zincblende indium phosphide, In-on-P antisite, charge 0, spin 1, about C3v symmetry, nucleus: In with 4 P at 2.55 to 2.56 Å, 6.48 Å from the atom with the most spin, mean of 6 alike; DFT-HSE06 (remark: the isotropic part lacks core polarization); principal ¹¹⁵In hyperfine value (smallest in size) 22.5 MHz; principal ¹¹⁵In hyperfine value (middle in size) 23.1 MHz; principal ¹¹⁵In hyperfine value (largest in size) 34.0 MHz
bixbyite indium oxide (space group #206), N on the O site next to Al on the In site, charge +2, spin 1/2, on the In site with 6 O at a mean 2.19 Å, about C1 symmetry, nucleus: In with 6 O at 2.13 to 2.36 Å, 3.34 Å from the atom with the most spin; DFT-HSE06 (remark: the isotropic part lacks core polarization); principal ¹¹⁵In hyperfine value (smallest in size) 71.5 MHz; principal ¹¹⁵In hyperfine value (middle in size) 72.1 MHz; principal ¹¹⁵In hyperfine value (largest in size) 93.9 MHz